[transition-state theory on HSE06-D3(BJ)//r²SCAN+rVV10] a-Si3N4 with 4.3 NH2/nm² and 4.3 NH/nm², reaction BuNH2 → C4H11N* (in which the surface's N-Si bond parts; BuNH2 = butylamine), A = 1.16 nm², P = 10 Pa (remark: r2SCAN+rVV10 missed its lab check on sticking probabilities; its edge-sharing tetrahedra may be unusually reactive; one patch of a glass that a learned potential made; the slab has a lower form): k_B T² d ln k/dT for the reaction from the adsorbed state at 250 °C = 1.01 eV, log10 of the rate constant from the adsorbed state in s⁻¹ at 250 °C = 3.5, lg(r_f / s⁻¹) per site, reverse reaction excluded, T = 250 °C = -3.1
[transition-state theory on HSE06-D3(BJ)//r²SCAN+rVV10] a-SiO2 with a surface OH coverage of 4.1 per nm², reaction O-[C5H13O2Si]* + MoCl5 → O-MoCl4* + [C5H13O2Si]Cl at a full inhibitor layer of trimethoxy(propyl)silane (bound by Si(nPr)(OMe)3 + H* → SiC5H13O2* + CH4O; 2.8 per nm²), A = 1.45 nm², P = 10 Pa (remark: not checked against measurements; an unconfirmed saddle; one patch of a glass that a learned potential made; the slab has a lower form; with estimated vibrations): k_B T² d ln k/dT for the reaction from the adsorbed state at 400 °C = 2.51 eV, log10 of the rate constant from the adsorbed state in s⁻¹ at 400 °C = -6.6, decadic logarithm of the reaction probability per incident molecule at 400 °C = -19.6
[transition-state theory on r²SCAN+rVV10] clean tungsten (110) surface, reaction Hf(NMe2)4 → C8H23HfN4* + H* (by C-H scission; Hf(NMe2)4 = tetrakis(dimethylamido)hafnium) at a full inhibitor layer of pyridine (bound by pyridine → C5H4N* + ½ H2; 4.7 per nm²), less one molecule per cell,, A = 1.48 nm², P = 10 Pa (remark: not checked against measurements; the inhibitors move aside, over an unknown barrier; with estimated vibrations): k_B T² d ln k/dT for the reaction from the adsorbed state at 250 °C = 1.11 eV, lg(A/s⁻¹) for the forward reaction of the adsorbed reactant, T = 250 °C = 8.5, log10 of the rate constant from the adsorbed state in s⁻¹ at 250 °C = -2.1, decadic logarithm of the reverse reaction rate constant, k in s⁻¹, at 250 °C = 9.9, decadic logarithm of the reaction probability per incident molecule at 250 °C = -11.2
[transition-state theory on optB88-vdW//r²SCAN+rVV10] a-Al2O3 with a surface OH coverage of 7.2 per nm², reaction C3H7O* + H2 → iPrOH + H* at a full inhibitor layer of isopropanol (bound by iPrOH + OH* → C3H7O* + H2O; 3.6 per nm²), A = 1.11 nm², P = 10 Pa (remark: r2SCAN+rVV10 missed its lab check on layers' densities and losses; one patch of a glass that a learned potential made; the slab has a lower form): k_B T² d ln k/dT for the reaction from the adsorbed state at 250 °C = 1.67 eV, log10 of the rate constant from the adsorbed state in s⁻¹ at 250 °C = -4.4, decadic logarithm of the reverse reaction rate constant, k in s⁻¹, at 250 °C = 13.0, Arrhenius activation energy for desorption of the gaseous product at 250 °C = 0.95 eV, log10[k_des(product) (s⁻¹)] at 250 °C = 9.0, decadic logarithm of the reaction probability per incident molecule at 250 °C = -22.1
[transition-state theory on r²SCAN+rVV10] clean ruthenium (0001) surface, reaction Ru(tmm)(CO)3 → Ru(tmm)(CO)2* + CO* (Ru(tmm)(CO)3 = tricarbonyl(trimethylenemethane)ruthenium) at a full inhibitor layer of C6H6 (bound by C6H6 → C6H6*; 2.5 per nm²), less one molecule per cell,, A = 1.57 nm², P = 10 Pa (remark: not checked against measurements; with estimated vibrations): k_B T² d ln k/dT for the reaction from the adsorbed state at 250 °C = 0.10 eV, lg(A/s⁻¹) for the forward reaction of the adsorbed reactant, T = 250 °C = 13.1, log10 of the rate constant from the adsorbed state in s⁻¹ at 250 °C = 12.1, decadic logarithm of the reverse reaction rate constant, k in s⁻¹, at 250 °C = 8.8, lg(r_f / s⁻¹) per site, reverse reaction excluded, T = 250 °C = 4.2